First-principles data

When Znᵢ migration in 6H-ZnBa₃Sb₂O₉ (ion charge: 2, path: the easiest) is calculated with HSE06 on a learned potential's paths, the diffusion energy barrier is 0.28 eV.
We ran DD-RSH-CAM on O vacancy in Ca2Nb2O7 [Fd-3m] (site 8a at 0.12 0.12 0.12) (remark: further charges may be stable; The perfect crystal gains by a distortion that a defect or a carrier set off in another calculation, so it is probably unstable at 0 K, and these numbers are for the undistorted form) and found that its (2+/0) thermodynamic transition level above the valence band edge is 3.00 eV and its (2+/0) thermodynamic transition level below the conduction band edge is 0.74 eV.
When substitutional aluminum on the germanium site in orthorhombic GeS₂ [Fdd2, orthorhombic] (at (0, 0, 0), Wyckoff 8a) is calculated with HSE06, the (1+/0) thermodynamic transition level above the valence band edge is 0.43 eV, the (1+/0) thermodynamic transition level below the conduction band edge is 3.09 eV, the (0/1-) thermodynamic transition level above the valence band edge is 0.80 eV and the (0/1-) thermodynamic transition level below the conduction band edge is 2.72 eV.
When the (310) surface of BaC4O4 [I4/mcm] (ending in O (out of CO2) over half a plane of Ba, CO (out of CO2) and C) is calculated with r²SCAN, the occupied surface-state level above the bulk VBM is 0.53 eV, the unoccupied surface-state depth (E_c − E_ss) is 0.11 eV and the mean in-plane tensile surface stress is -0.1 N/m.
When a tin-on-tellurium antisite in SnTe₃O₈ [Ia3̄, cubic] (in the growth environment that most promotes this defect) is calculated with r²SCAN with HSE06 band edges (remark: further charges may be stable), the defect formation energy of the 0 charge state for E_F at the valence band edge is 2.64 eV, the defect formation energy of the -1 charge state for E_F at the valence band edge is 5.13 eV and the defect formation energy of the -2 charge state for E_F at the valence band edge is 7.99 eV.
When a sulfur self-interstitial in ScAgS₂ [P3̄m1, trigonal] (in the growth environment that most promotes this defect) is calculated with r²SCAN with HSE06 band edges, the formation energy for E_F in the middle of the band gap is 1.82 eV.
We ran r²SCAN with HSE06 band edges on substitutional nitrogen on the sulfur site in UBa₂Na₂O₂S₄ [P1̄, triclinic] (crystallographic site 2i, (x, y, z) = (0.1, 0.2, 0.62)) and found that its (1+/0) thermodynamic transition level above the valence band edge is 0.32 eV, its (1+/0) thermodynamic transition level below the conduction band edge is 2.24 eV, its (0/1-) thermodynamic transition level above the valence band edge is 0.86 eV and its (0/1-) thermodynamic transition level below the conduction band edge is 1.70 eV.
We ran r²SCAN with HSE06 band edges on substitutional terbium on the calcium site in orthorhombic CaSiN₂ (8c site (0.15, 0.23, 0.19), most favorable growth conditions for this defect) (remark: further charges may be stable) and found that its formation energy for E_F in the middle of the band gap is 0.11 eV.
We ran r²SCAN+rVV10 on the (110) facet of PdTl₂Se₂ [Pbam, orthorhombic] (Tl termination above Se and Tl) and found that its Tl surface-atom displacement along the outward normal, referenced to the slab center is -0.17 Å.
When the (001) surface of TiPtSi [Pnma] (ending in Ti over Si) is calculated with r²SCAN, the surface energy γ is 2.45 J m-2.
When the (101̄) facet of α-Zr₂O₉P₂ [C2/m, monoclinic] (ZrO₃ termination above O, from the bulk band edges) is calculated with HSE06, the conduction band minimum below the vacuum level is 2.14 eV.
When substitutional antimony on the germanium site in Ca₃Ge₄ [P6₃/m, hexagonal] (12i site at (0.09, 0.35, 0.1), under the growth conditions most favorable for the defect) is calculated with r²SCAN with HSE06 band edges, the defect formation energy of the +1 charge state for E_F at the valence band edge is 0.28 eV and the defect formation energy of the 0 charge state for E_F at the valence band edge is 0.97 eV.